| Crystal | System | Method | Remark | Ionization potential [eV] |
|---|---|---|---|---|
| Ga4TeSeS2 | two-dimensional structure | PBEsol | doubtful | 5.57 |